DFT results

When Sr:Hf₀.₅Zr₀.₅O₂ in the antipolar Pbca phase, 6.25 cation% Sr, with compensating V_O on 3.12% of O sites (epitaxially strained to the (111) plane of the polar phase at +2% biaxial strain, in its own lowest-energy orientation, single Hf₁₅Zr₁₅Sr₂O₆₂ SQS) is calculated with HSE06 on r2SCAN+rVV10 geometries (remark: not checked against measurements), the energy relative to the polar Pca21 film is -11.2 meV per formula unit. When tetragonal HfO₂:Al,Ta (P42/nmc, 6.25% Al and 6.25% Ta relative to all cations) (epitaxially strained to the (001) plane of the polar phase at -2% biaxial strain, in its own lowest-energy orientation, single Hf₂₈Al₂Ta₂O₆₄ SQS) is calculated with PBEsol (remark: the same calculation in r2SCAN+rVV10 missed its lab check; the tetragonal cell is distorted, and is tetragonal only on average), the energy relative to the polar Pca21 film is 17.0 meV per formula unit. When Pca2₁ Hf₀.₅Zr₀.₅O₂ with 6.25% Ba on cation sites, compensated by vacancies on 3.12% of O sites (epitaxially strained to the (111) plane of the polar phase at -2% biaxial strain, in its own lowest-energy orientation, single Hf₁₅Zr₁₅Ba₂O₆₂ SQS) is calculated with LDA (remark: not checked against measurements), the energy relative to the polar Pca21 film is 0.0 meV per formula unit. When In:HfO₂ in the antipolar Pbca phase, 6.25 cation% In, with compensating V_O on 1.56% of O sites (epitaxially strained to the (001) plane of the polar phase at -2% biaxial strain, in its own lowest-energy orientation, single Hf₃₀In₂O₆₃ SQS) is calculated with PBEsol (remark: not checked against measurements), the energy relative to the polar Pca21 film is -39.7 meV per formula unit. We ran r²SCAN on Sn-substituted HfO₂ with the tetragonal P42/nmc structure and an Sn cation fraction of 6.25% (epitaxially strained to the (111) plane of the polar phase at 0% biaxial strain, in its own lowest-energy orientation, single Hf₃₀Sn₂O₆₄ SQS) (remark: the same calculation in r2SCAN+rVV10 missed its lab check) and found that its energy relative to the polar Pca21 film is 70.0 meV per formula unit. When Pca2₁ HfO₂ with 6.25% Sr on cation sites, compensated by vacancies on 3.12% of O sites (epitaxially strained to the (001) plane of the polar phase at 0% biaxial strain, in its own lowest-energy orientation, single Hf₃₀Sr₂O₆₂ SQS) is calculated with r2SCAN+rVV10 (remark: not checked against measurements), the energy relative to the polar Pca21 film is 0.0 meV per formula unit. When monoclinic (P21/c) ZrO2 with uncompensated vacancies on 3.12% of the O sites (clamped to the polar phase's (111) plane at +2% biaxial strain, in its own lowest orientation, Zr32O62 cell) is calculated with r2SCAN+rVV10 (remark: not checked against measurements), the energy relative to the polar Pca21 film is -7.5 meV per formula unit. We ran PBEsol on polar orthorhombic (Pca21) HfO2 with Y on 12.5% of the cation sites and compensating vacancies on 3.12% of the O sites (clamped to the polar phase's (001) plane at -2% biaxial strain, in its own lowest orientation, one quasi-random Hf28Y4O62 cell) (remark: not checked against measurements) and found that its energy relative to the polar Pca21 film is -23.8 meV per formula unit. We ran LDA on Pca2₁ HfO₂ with 6.25% La on cation sites, compensated by vacancies on 1.56% of O sites (epitaxially strained to the (001) plane of the polar phase at -2% biaxial strain, in its own lowest-energy orientation, single Hf₃₀La₂O₆₃ SQS) (remark: not checked against measurements) and found that its energy relative to the polar Pca21 film is -23.7 meV per formula unit. When orthorhombic Pca2₁ Hf₀.₅Zr₀.₅O₂ (epitaxially strained to the (011) plane of the polar phase at +3% biaxial strain, in its own lowest-energy orientation, single Hf₁₆Zr₁₆O₆₄ SQS) is calculated with HSE06 on r2SCAN+rVV10 geometries (remark: not checked against measurements), the energy relative to the polar Pca21 film is 0.0 meV per formula unit. We ran LDA on Er-doped m-HfO₂ (P21/c), 6.25 cat% Er, with 1.56% compensating O vacancies (epitaxially strained to the (111) plane of the polar phase at 0% biaxial strain, in its own lowest-energy orientation, single Hf₃₀Er₂O₆₃ SQS) (remark: not checked against measurements; the monoclinic phase is strongly distorted) and found that its energy relative to the polar Pca21 film is 53.0 meV per formula unit. We ran HSE06 on r2SCAN+rVV10 geometries on Be:Hf₀.₅Zr₀.₅O₂ in the antipolar Pbca phase, 3.12 cation% Be, with compensating V_O on 1.56% of O sites (epitaxially strained to the (001) plane of the polar phase at 0% biaxial strain, in its own lowest-energy orientation, single Zr₁₆Hf₁₅BeO₆₃ SQS) (remark: not checked against measurements) and found that its energy relative to the polar Pca21 film is 3.1 meV per formula unit. When monoclinic (P21/c) ZrO2 with Ba on 6.25% of the cation sites and compensating vacancies on 3.12% of the O sites (clamped to the polar phase's (111) plane at +2% biaxial strain, in its own lowest orientation, one quasi-random Zr30Ba2O62 cell) is calculated with r2SCAN+rVV10 (remark: not checked against measurements; the polar phase is strongly distorted), the energy relative to the polar Pca21 film is -3.1 meV per formula unit. We ran r²SCAN on Er:Hf₀.₅Zr₀.₅O₂ in the antipolar Pbca phase, 6.25 cation% Er, with compensating V_O on 1.56% of O sites (epitaxially strained to the (111) plane of the polar phase at 0% biaxial strain, in its own lowest-energy orientation, single Hf₁₅Zr₁₅Er₂O₆₃ SQS) (remark: not checked against measurements) and found that its energy relative to the polar Pca21 film is -9.7 meV per formula unit. We ran LDA on Zn-doped m-Hf₀.₅Zr₀.₅O₂ (P21/c), 3.12 cat% Zn, with 1.56% compensating O vacancies (epitaxially strained to the (001) plane of the polar phase at 0% biaxial strain, in its own lowest-energy orientation, single Zr₁₆Hf₁₅ZnO₆₃ SQS) (remark: not checked against measurements) and found that its energy relative to the polar Pca21 film is -37.1 meV per formula unit. We ran PBEsol on the tetragonal (P42/nmc) phase of Hf₀.₅Zr₀.₅O₂ doped with Ca on 6.25% of cation sites, with 3.12% of the O sites vacant for charge compensation (epitaxially strained to the (001) plane of the polar phase at +2% biaxial strain, in its own lowest-energy orientation, single Hf₁₅Zr₁₅Ca₂O₆₂ SQS) (remark: the same calculation in r2SCAN+rVV10 missed its lab check; the tetragonal cell is distorted, and is tetragonal only on average) and found that its energy relative to the polar Pca21 film is -0.6 meV per formula unit. When Sr-doped m-ZrO₂ (P21/c), 6.25 cat% Sr, with 3.12% compensating O vacancies (epitaxially strained to the (001) plane of the polar phase at 0% biaxial strain, in its own lowest-energy orientation, single Zr₃₀Sr₂O₆₂ SQS) is calculated with PBEsol (remark: not checked against measurements), the energy relative to the polar Pca21 film is -8.8 meV per formula unit. We ran PBEsol on polar o-ZrO₂ with 6.25% of the cations replaced by Sn (epitaxially strained to the (001) plane of the polar phase at +2% biaxial strain, in its own lowest-energy orientation, single Zr₃₀Sn₂O₆₄ SQS) (remark: not checked against measurements) and found that its energy relative to the polar Pca21 film is -11.0 meV per formula unit. We ran PBEsol on antipolar orthorhombic (Pbca) Hf0.5Zr0.5O2 with Al on 12.5% of the cation sites and compensating vacancies on 3.12% of the O sites (clamped to the polar phase's (111) plane at 0% biaxial strain, in its own lowest orientation, one quasi-random Hf14Zr14Al4O62 cell) (remark: not checked against measurements; the polar phase is strongly distorted; a more distorted form of the stress-free polar phase is lower) and found that its energy relative to the polar Pca21 film is -0.3 meV per formula unit. We ran HSE06 on r2SCAN+rVV10 geometries on Al-doped m-HfO₂ (P21/c), 12.5 cat% Al, with 3.12% compensating O vacancies (epitaxially strained to the (001) plane of the polar phase at +2% biaxial strain, in its own lowest-energy orientation, single Hf₂₈Al₄O₆₂ SQS) (remark: not checked against measurements; a more distorted form of the stress-free polar phase is lower) and found that its energy relative to the polar Pca21 film is -77.9 meV per formula unit. We ran r²SCAN on the tetragonal (P42/nmc) phase of Hf₀.₅Zr₀.₅O₂ doped with Ba on 3.12% of cation sites, with 1.56% of the O sites vacant for charge compensation (epitaxially strained to the (001) plane of the polar phase at +1% biaxial strain, in its own lowest-energy orientation, single Zr₁₆Hf₁₅BaO₆₃ SQS) (remark: the same calculation in r2SCAN+rVV10 missed its lab check; the tetragonal cell is distorted, and is tetragonal only on average) and found that its energy relative to the polar Pca21 film is 57.4 meV per formula unit. We ran r²SCAN on Er:ZrO₂ in the antipolar Pbca phase, 6.25 cation% Er, with compensating V_O on 1.56% of O sites (epitaxially strained to the (111) plane of the polar phase at +2% biaxial strain, in its own lowest-energy orientation, single Zr₃₀Er₂O₆₃ SQS) (remark: not checked against measurements) and found that its energy relative to the polar Pca21 film is 0.8 meV per formula unit. We ran HSE06 on r2SCAN+rVV10 geometries on Gd:Hf₀.₅Zr₀.₅O₂ in the antipolar Pbca phase, 6.25 cation% Gd, with compensating V_O on 1.56% of O sites (epitaxially strained to the (001) plane of the polar phase at +2% biaxial strain, in its own lowest-energy orientation, single Hf₁₅Zr₁₅Gd₂O₆₃ SQS) (remark: not checked against measurements) and found that its energy relative to the polar Pca21 film is -10.2 meV per formula unit. We ran LDA on antipolar orthorhombic (Pbca) Hf0.5Zr0.5O2 with Ce on 12.5% of the cation sites (clamped to the polar phase's (001) plane at -2% biaxial strain, in its own lowest orientation, one quasi-random Hf14Zr14Ce4O64 cell) (remark: not checked against measurements) and found that its energy relative to the polar Pca21 film is -35.0 meV per formula unit.